First-principles data

compound	system	functional	remark	result
amorphous In-Zn oxide (In:Zn = 5:1)	O atom (bonded to 2 In and 2 Zn at 2.05 to 2.18 Å), defect-free, quenched sample 6	DFT-r2SCAN	such values missed their lab check; a learned potential made the glass	quadrupole coupling C_Q of ¹⁷O -1.73 MHz; field-gradient asymmetry η 0.12
a-InGaO (In:Ga = 1:1)	O atom (bonded to 4 In; 3.09 Å from the defect) at an O vacancy holding two H (charge 0; as two H on metals; the missing O was bonded to 2 In and 1 Ga; nearest metals Ga at 1.7 Å, In at 2.2 Å, In at 2.2 Å, In at 3.6 Å and Ga at 3.7 Å)	DFT-r2SCAN	such values missed their lab check; a learned potential made the glass	quadrupole coupling C_Q of ¹⁷O -2.05 MHz; field-gradient asymmetry η 0.41
a-GaZnO (Ga:Zn = 5:1)	O atom (bonded to 3 Ga; 2.87 Å from the defect) at an O vacancy (charge 0; the missing O was bonded to 3 Ga; nearest metals Ga at 1.5 Å, Ga at 1.6 Å, Ga at 2.2 Å, Ga at 3.1 Å and Zn at 3.5 Å)	LAK on r2SCAN geometries	such values missed their lab check; a learned potential made the glass	quadrupole coupling C_Q of ¹⁷O 4.99 MHz
amorphous In-Ga oxide (In:Ga = 1:5)	O atom (bonded to 3 Ga; 2.79 Å from the defect) at an O vacancy holding two H (charge +2; as one H on metal and a hydroxyl; the missing O was bonded to 3 Ga; nearest metals Ga at 1.8 Å, Ga at 2.1 Å, Ga at 2.1 Å, Ga at 3.1 Å and Ga at 3.6 Å)	HSE06 on r2SCAN geometries	such values missed their lab check; a learned potential made the glass	quadrupole coupling C_Q of ¹⁷O 4.37 MHz
a-GaZnO (Ga:Zn = 1:1)	O atom (bonded to 2 Ga and 1 Zn at 1.84 to 1.97 Å) (the lower in coupling of 2 such), defect-free, melt-quenched sample 5	HSE06 on r2SCAN geometries	such values missed their lab check; a learned potential made the glass	quadrupole coupling C_Q of ¹⁷O 5.11 MHz
a-GaZnO (Ga:Zn = 1:2)	O atom (bonded to 1 Ga and 2 Zn; 3.15 Å from the defect) at an O vacancy (charge +2; the missing O was bonded to 1 Ga and 2 Zn; nearest metals Zn at 2.0 Å, Ga at 2.0 Å, Zn at 2.2 Å, Ga at 3.2 Å and Zn at 3.2 Å)	LAK on r2SCAN geometries	such values missed their lab check; a learned potential made the glass; includes a lasting rearrangement of the glass	quadrupole coupling C_Q of ¹⁷O 4.15 MHz
a-In–Ga–Zn–O with cation ratio In:Ga:Zn = 4:1:1	O atom (bonded to 3 In and 1 Zn; 3.44 Å from the defect) at interstitial H (charge -1; as a hydroxyl; nearest metals In at 2.6 Å, In at 2.7 Å, In at 2.7 Å, In at 3.0 Å and In at 3.1 Å)	DFT-r2SCAN	such values missed their lab check; a learned potential made the glass; it may ionize in a larger cell; metals trap two of the electrons, and in HSE06 such forms are almost never as stable as charge +1; the sign means little, as η is near 1	quadrupole coupling C_Q of ¹⁷O 1.80 MHz; field-gradient asymmetry η 0.98
a-InGaO (In:Ga = 1:2)	O atom (bonded to 1 In and 3 Ga at 1.88 to 2.33 Å), defect-free, melt-quenched sample 3	DFT-r2SCAN	such values missed their lab check; a learned potential made the glass	quadrupole coupling C_Q of ¹⁷O 1.97 MHz; field-gradient asymmetry η 0.64
a-GaZnO (Ga:Zn = 2:1)	O atom (bonded to 1 Ga and 2 Zn; 2.73 Å from the defect) at an O vacancy with two H 3.4 and 5.8 Å away (charge +2; as one H on metal and a hydroxyl; the missing O was bonded to 2 Ga and 1 Zn; the metals nearest to the vacant site are Ga at 1.7 Å, Ga at 2.0 Å, Zn at 2.2 Å, Ga at 3.3 Å and Zn at 3.4 Å)	DFT-r2SCAN	such values missed their lab check; a learned potential made the glass; includes a lasting rearrangement of the glass	quadrupole coupling C_Q of ¹⁷O 5.27 MHz; field-gradient asymmetry η 0.53
a-InZnO (In:Zn = 1:5)	O atom (bonded to 3 In and 1 Zn; 3.37 Å from the defect) at an O vacancy (charge 0; the missing O was bonded to 1 In and 3 Zn; nearest metals Zn at 1.7 Å, In at 1.8 Å, Zn at 2.1 Å, Zn at 2.2 Å and Zn at 3.2 Å)	DFT-r2SCAN	such values missed their lab check; a learned potential made the glass; includes a lasting rearrangement of the glass	quadrupole coupling C_Q of ¹⁷O -1.84 MHz; field-gradient asymmetry η 0.52
a-InGaO (In:Ga = 2:1)	O atom (bonded to 2 In and 1 Ga; 2.65 Å from the defect) at an O vacancy (charge +2; the missing O was bonded to 1 In and 2 Ga; nearest metals Ga at 2.1 Å, In at 2.2 Å, Ga at 2.6 Å, Ga at 2.8 Å and In at 3.6 Å)	LAK on r2SCAN geometries	such values missed their lab check; a learned potential made the glass; includes a lasting rearrangement of the glass; the sign means little, as η is near 1	quadrupole coupling C_Q of ¹⁷O -4.57 MHz
a-In–Ga–Zn–O with cation ratio In:Ga:Zn = 5:1:6	O atom (bonded to 2 In and 2 Zn; 3.41 Å from the defect) at interstitial H (charge +1; as a hydroxyl; nearest metals Zn at 2.4 Å, Ga at 2.5 Å, In at 2.7 Å, In at 2.7 Å and In at 3.0 Å)	HSE06 on r2SCAN geometries	such values missed their lab check; a learned potential made the glass; includes a lasting rearrangement of the glass; the sign means little, as η is near 1	quadrupole coupling C_Q of ¹⁷O -0.75 MHz
a-InZnO (In:Zn = 1:3)	O atom (bonded to 1 In and 3 Zn; 3.89 Å from the defect) at interstitial H (charge +1; as a hydroxyl; nearest metals Zn at 2.2 Å, Zn at 2.3 Å, Zn at 2.5 Å, Zn at 2.7 Å and Zn at 2.7 Å)	HSE06 on r2SCAN geometries	such values missed their lab check; a learned potential made the glass	quadrupole coupling C_Q of ¹⁷O -2.19 MHz
a-In–Ga–Zn–O with cation ratio In:Ga:Zn = 2:1:3	O atom (bonded to 1 In and 2 Zn; 2.78 Å from the defect) at interstitial H (charge -1; as H on metal; nearest metals In at 1.8 Å, Zn at 2.4 Å, Zn at 2.5 Å, In at 2.8 Å and Zn at 3.0 Å)	HSE06 on r2SCAN geometries	such values missed their lab check; a learned potential made the glass; usually not the lowest form at this charge	quadrupole coupling C_Q of ¹⁷O 5.69 MHz
a-InZnO (In:Zn = 1:2)	O atom (bonded to 1 In and 3 Zn; 2.30 Å from the defect) at interstitial H (charge -1; as H on metal; nearest metals In at 1.8 Å, Zn at 1.9 Å, Zn at 2.1 Å, In at 2.9 Å and In at 2.9 Å)	DFT-r2SCAN	such values missed their lab check; a learned potential made the glass; usually not the lowest form at this charge	quadrupole coupling C_Q of ¹⁷O -2.97 MHz; field-gradient asymmetry η 0.73
a-In–Ga–Zn–O with cation ratio In:Ga:Zn = 1:3:6	O atom (bonded to 2 Ga and 1 Zn; 2.81 Å from the defect) at an O vacancy holding two H (charge 0; as two H on metals; the missing O was bonded to 2 Ga and 1 Zn; nearest metals Ga at 1.8 Å, Ga at 1.9 Å, Zn at 2.5 Å, Ga at 2.6 Å and Zn at 3.2 Å)	DFT-r2SCAN	such values missed their lab check; a learned potential made the glass	quadrupole coupling C_Q of ¹⁷O 4.98 MHz; field-gradient asymmetry η 0.59